Simulation summary

1. CaAlSiO4F (space group C2/c), Ge substituting for Al, 1 in 6: TASK net spin magnetic moment per cell 1 μ_B, max. atomic spin moment m_s 0.481 μ_B
2. Cs5Nb2S4Br9 (space group Immm), neutral vacancy on the bromine sublattice (V_Br) (site 3 of 3), 40-atom simulation cell: r2SCAN+D3(BJ) net spin magnetic moment per cell 1 μ_B, max. atomic spin moment m_s 0.725 μ_B